First-principles data

Within DFT (r2SCAN), PtSi<sub>2</sub>As<sub>2</sub> (P2<sub>1</sub>/c, monoclinic) is found to have a formation energy of -0.25 eV/atom.

Within DFT (r2SCAN), VCr<sub>3</sub>SiB<sub>4</sub> (Imm2, orthorhombic) is found to have a formation energy of -0.48 eV/atom.

AlIr<sub>2</sub>O<sub>6</sub> (P4<sub>2</sub>/mnm, tetragonal) was studied in DFT (r2SCAN), where its formation energy equals -1.58 eV/atom.

WSi2O6 (C2/c) was studied in r²SCAN+U, where its formation energy equals -2.66 eV/atom.

Re3B (R-3c) was studied in DFT (r2SCAN), where its formation energy equals 0.01 eV/atom.

In3GeO6 (Ia-3) was studied in r²SCAN+rVV10, where its formation energy equals -1.72 eV/atom.

Within r²SCAN+D4, Hf<sub>4</sub>C<sub>3</sub>Cl<sub>2</sub> (P-3m1, trigonal) is found to have a formation energy of -1.44 eV/atom.

Co<sub>7</sub>Ni<sub>8</sub>Ga (Pmm2, orthorhombic) was studied in DFT (r2SCAN), where its formation energy equals -0.07 eV/atom.

Ga2Si2O7 (C2/c) was studied in DFT (r2SCAN), where its formation energy equals -2.57 eV/atom.

Within DFT-PBEsol, BaCuGe (P6<sub>3</sub>/mmc, hexagonal) is found to have a formation energy of -0.36 eV/atom.

Within r²SCAN+U, MgNb<sub>2</sub>O<sub>4</sub> (Pnnm, orthorhombic) is found to have a formation energy of -2.80 eV/atom.

La<sub>4</sub>O<sub>2</sub>NTe<sub>2</sub>F (C222, orthorhombic) was studied in DFT (r2SCAN), where its formation energy equals -2.97 eV/atom.

Within revTPSS, Sc<sub>4</sub>Mo<sub>3</sub> (R-3, rhombohedral) is found to have a formation energy of 0.17 eV/atom.

Within r²SCAN+rVV10, ZnIn5O8 (F-43m) is found to have a formation energy of -1.76 eV/atom.

Within DFT (r2SCAN), Hf<sub>2</sub>CN (R-3m, rhombohedral) is found to have a formation energy of -1.56 eV/atom.

Within DFT (r2SCAN), ordered CdIn<sub>1.5</sub>Ga<sub>0.5</sub>GeN<sub>4</sub> (P1, triclinic) is found to have a formation energy of -0.16 eV/atom.

BaRu2Sb2 (I4/mmm) was studied in DFT (r2SCAN), where its formation energy equals -0.53 eV/atom.

Sc4Ir8Al3Si (Pm-3m) was studied in DFT (r2SCAN), where its formation energy equals -1.01 eV/atom.

Ca<sub>3</sub>Mg<sub>2</sub>Al<sub>4</sub>Si<sub>4</sub>P<sub>2</sub> (P-3m1, trigonal) was studied in DFT (r2SCAN), where its formation energy equals -0.61 eV/atom.

Within r²SCAN+rVV10, CsZnScS<sub>3</sub> (R3m, rhombohedral) is found to have a formation energy of -1.64 eV/atom.

Within r²SCAN+rVV10, BaCdTe<sub>2</sub> (Pnma, orthorhombic) is found to have a formation energy of -1.28 eV/atom.

ordered Hf<sub>0.5</sub>Ti<sub>1.5</sub>NbMo (R3m, rhombohedral) was studied in DFT (r2SCAN), where its formation energy equals -0.04 eV/atom.

Within vdW-DF-cx, Bi<sub>2</sub>Te<sub>3</sub> (P-3m1, trigonal) is found to have a formation energy of -0.21 eV/atom. In the lab, Bi2Te3 (R-3m) shows a formation enthalpy of -77.4 kJ/mol (298 K).

Within r²SCAN+U, GeV<sub>2</sub>O<sub>4</sub> (Fd-3m, cubic) is found to have a formation energy of -2.13 eV/atom.

Ba2LaHg2Zn (P4/mmm) was studied in DFT (r2SCAN), where its formation energy equals -0.44 eV/atom.

CdI (P6<sub>3</sub>/mmc, hexagonal) was studied in HSE06+D3, where its formation energy equals -0.42 eV/atom.

Within DFT (r2SCAN), LaB<sub>2</sub>C<sub>2</sub> (P4/mbm, tetragonal) is found to have a formation energy of -0.52 eV/atom.

ordered InTe<sub>0.125</sub>S<sub>0.875</sub> (R3m, rhombohedral) was studied in r²SCAN+rVV10, where its formation energy equals -0.65 eV/atom.

ZnTiO<sub>3</sub> (C2/m, monoclinic) was studied in DFT (r2SCAN), where its formation energy equals -2.61 eV/atom. Measurements on ZnTiO3 (R-3) find a formation enthalpy of -309.1 kcal/mol (298 K).

PdPb (Pnma, orthorhombic) was studied in DFT (r2SCAN), where its formation energy equals -0.29 eV/atom.

Within DFT (r2SCAN), Mg<sub>8</sub>CuAg<sub>2</sub>In<sub>3</sub> (P4/mmm, tetragonal) is found to have a formation energy of -0.12 eV/atom.

Within r²SCAN+U, double perovskite Sr2CuTeO6 is found to have a formation energy of -2.12 eV/atom.